crystal; space group; case; functional; change of the net moment by a vacancy [μB]
La5PdSe4; I4/mmm, #139; Va_Se⁰; r2SCAN+rVV10; 0.00